Simulation summary

ferroelectric orthorhombic hafnium oxide
functional: PBEsol
length of lattice vector a: 5.205 Å
lattice parameter b: 4.998 Å
c: 5.021 Å

Zn2CdTe3 [P3m1, No. 156]
functional: PBE
length of lattice vector a: 4.467 Å
c: 11.01 Å

KLaTi2O6 [Pmm2], N substituting for O (site 4 of 4), 1 in 24
functional: PBEsol
length of lattice vector a: 3.873 Å
lattice parameter b: 7.821 Å
c: 3.913 Å
average distance from the dopant site to its 2 nearest neighbors: 2.005 Å
ΔV_atom/V_atom: 0.596 %

LuScSi2O7 [C2], Cl substituting for O (site 4 of 4), 1 in 21
functional: r²SCAN
length of lattice vector a: 6.777 Å
lattice parameter b: 8.814 Å
c: 4.748 Å
mean separation between the doped site and its nearest neighbour (NN): 2.091 Å
ΔV_atom/V_atom: 5.244 %

AlGa2NAs2 [I-4m2, No. 119]
functional: PBE
length of lattice vector a: 3.787 Å
c: 15.96 Å
density ρ: 4.792 g/cm3
mean NN distance: 2.273 Å
separation of the closest pair of atoms: 2.128 Å

arsenic telluride [C2/m, No. 12]
functional: PBE+D3(BJ)
length of lattice vector a: 14.16 Å
lattice parameter b: 4.027 Å
c: 9.741 Å
experiment: a = 14.4 Å (300 K, on the paper's own axes)

MoFeSi2 [P21, No. 4]
functional: PBEsol
length of lattice vector a: 4.653 Å
lattice parameter b: 4.622 Å
c: 4.682 Å
density ρ: 6.861 g/cm3
mean NN distance: 2.330 Å
lattice parameter β (conventional cell): 91.16 degrees

Ir2Pd [I4/mmm], In substituting for Ir, under -0.8% of biaxial strain in the (001) plane, 1 in 18
functional: PBEsol
length of lattice vector a: 2.699 Å
c: 11.75 Å
average distance from the dopant site to its 12 nearest neighbors: 2.733 Å
ΔV_atom/V_atom: 0.877 %